rhombohedral LaAuCuGa (space group R3m) by r²SCAN → calculated band gap E_g 0.00 eV